First-principles data

tetragonal Rb2CoF4(001) surface (No. 139), 6.8 Å thick film
functional: DFT-r2SCAN
workfunction: 2.3 eV

tetragonal NbPd2(110) surface (No. 139), 11.8 Å thick film
functional: DFT-HSE06
workfunction: 4.7 eV

rhombohedral Pt3Te2(10-10) surface (No. 155), 7.8 Å thick film
functional: SCAN+rVV10
workfunction: 4.7 eV

SnNi2Se3 (P-3m1), (0001) surface, 10.1 Å film
functional: DFT-PBEsol
workfunction: 4.6 eV

Y3Zn2Ga, thin film exposing the (110) face, with a thickness of about 8 Å
functional: DFT-r2SCAN
workfunction: 3.7 eV

orthorhombic Pd2Ni3GeSi3(010) surface (No. 38), 5.4 Å thick film
functional: DFT-r2SCAN
workfunction: 4.9 eV

Pd2Te2SeS, Cl substituting for Se in a sheet, 1 in 4
functional: optPBE-vdW
remark: doubtful
workfunction: 6.2 eV

hexagonal TiAg2(10-11) surface (No. 191), 8.9 Å thick film
functional: DFT-HSE06
workfunction: 4.2 eV

TaGa2Al, (100) film, about 11 Å thick ({110} on the underlying tetragonal axes), with Sn for the outermost Al
functional: DFT-HSE06
workfunction: 4.6 eV

orthorhombic NbW(010) surface (No. 65), 9.1 Å thick film
functional: r2SCAN+rVV10
workfunction: 4.8 eV

Y3CuAl3Si2 (P-62m), (10-10) surface, 5.9 Å film
functional: DFT-r2SCAN
workfunction: 3.1 eV

rhombohedral RbCrSe2(11-20) surface (No. 160), 3.8 Å thick film
functional: DFT-r2SCAN
workfunction: 3.5 eV